Computed values

crystal; symmetry; theory; result
tetragonal Ba2Au4ZnGe3 (barium gold zinc germanide); P-4m2, no. 115; r2SCAN meta-GGA; "quadrupole coupling size (Zn) 12.9 MHz; highest NQR line (Zn) 3.88 MHz"
orthorhombic RbLaCdTe3 (rubidium lanthanum cadmium telluride); Cmcm, no. 63; r2SCAN+rVV10; "quadrupole coupling size (La) 24.9 MHz; highest NQR line (La) 5.32 MHz; field gradient Vzz (Cd) -5.68 ×10²¹ V/m²; field gradient's asymmetry (Cd) 0.29"
monoclinic SrMgAu11 intermetallic; C2/m, no. 12; r2SCAN meta-GGA; "quadrupole coupling size (Mg) 7.05 MHz; highest NQR line (Mg) 1.91 MHz"
ZnAs2O4; P42/mbc; r2SCAN meta-GGA; "quadrupole coupling size (As) 213 MHz; highest NQR line (As) 107 MHz"